DFT results

Within HSE06, Sn substituting for Ga together with added H near the amorphous SiO2/amorphous InGaZnO4 interface (structural model 2) (z = 3.9 Å into amorphous InGaZnO4, with z = 0 at interface 1) (remark: one site in one model; not checked against measurements) is found to have an E_b (positive if bound) vs. interstitial H 5.0 Å into amorphous InGaZnO4, E_F at the valence band maximum of amorphous InGaZnO4 of 0.19 eV, an E_bind (> 0 if bound) relative to interstitial H 5.0 Å into amorphous InGaZnO4, E_F at mid-gap (a-InGaZnO4) of 0.19 eV and an E_b(H) referenced to H interstitial 5.0 Å inside a-InGaZnO4, bound > 0, E_F = E_C of a-InGaZnO4 of 0.19 eV.